Simulation summary

Sr₂SbAs₂ [P4/mbm, No. 127]
functional: r²SCAN+rVV10
C11: 57.8 GPa
C12: 55.6 GPa
C13: 36.9 GPa
C33: 78.2 GPa
C44: 24.3 GPa
C66: 25.6 GPa

Bi5Rh2O12 [C2/m]
functional: DFT-r2SCAN
C11: 235 GPa
C12: 92.6 GPa
C13: 96.6 GPa
C22: 241 GPa
C23: 102 GPa
C33: 193 GPa

AlPS₄ [I4̄, No. 82]
functional: DFT-r2SCAN
C11: 49.7 GPa
C12: 1.6 GPa
C13: 25.6 GPa
C33: 46.4 GPa
C44: 29.7 GPa
C66: 15.6 GPa

BaCuN [C2/c, No. 15]
functional: DFT-r2SCAN
C44: 22.7 GPa
C55: 23.2 GPa
C66: 25.8 GPa
C15: 0.9 GPa
C25: -2.6 GPa
C35: 1.4 GPa

MnAs4 [C2/m]
functional: DFT-r2SCAN
C46: -1.7 GPa

NiSnSe [Pca2₁, No. 29]
functional: DFT-r2SCAN
C11: 200 GPa
C12: 51.8 GPa
C13: 47.9 GPa
C22: 196 GPa
C23: 46.4 GPa
C33: 205 GPa

orthorhombic Ba₂LaCu₃O₇
functional: DFT-r2SCAN
C44: 59.9 GPa
C55: 47.7 GPa
C66: 83.8 GPa

ordered Y₃SiTe₀.₅S₁.₅ [C2/m, No. 12]
functional: DFT-r2SCAN
C44: 71.8 GPa
C55: 43.3 GPa
C66: 42.2 GPa
C15: 13.6 GPa
C25: -7.8 GPa
C35: -5.1 GPa

PtTiF₆ [C2/m, No. 12]
functional: r²SCAN+rVV10
C11: 34.7 GPa
C12: 28.9 GPa
C13: 27.5 GPa
C22: 122 GPa
C23: 40.6 GPa
C33: 48.8 GPa

ordered Mg₀.₅Zn₀.₅Pt [I4/mmm, No. 139]
functional: DFT-r2SCAN
C11: 241 GPa
C12: 129 GPa
C13: 140 GPa
C33: 194 GPa
C44: 87.9 GPa
C66: 107 GPa

KLiZnO₂ [C2/m, No. 12]
functional: DFT-r2SCAN
C44: 22.1 GPa
C55: 39.7 GPa
C66: 35.3 GPa
C15: -2.8 GPa
C25: -1.1 GPa
C35: -7.8 GPa

Ti₂Co₃Ni₃ [Pmmm, No. 47]
functional: DFT-r2SCAN
C44: 148 GPa
C55: 146 GPa
C66: 160 GPa

Fe₃Al₈ [C2/c, No. 15]
functional: DFT-r2SCAN
C46: -12.1 GPa

Hf2BSe [R-3m]
functional: DFT-r2SCAN
C11: 283 GPa
C12: 67.1 GPa
C13: 75.5 GPa
C33: 265 GPa
C44: 105 GPa
C14: 22.1 GPa

CoGaAlO4 [P4122]
functional: r²SCAN+U
C11: 347 GPa
C12: 98.2 GPa
C13: 166 GPa
C33: 277 GPa
C44: 125 GPa
C66: 55.9 GPa

La₂MgCoSn [P4/mmm, No. 123]
functional: DFT-r2SCAN
C11: 104 GPa
C12: 33.3 GPa
C13: 26.9 GPa
C33: 119 GPa
C44: 33.6 GPa
C66: 17.4 GPa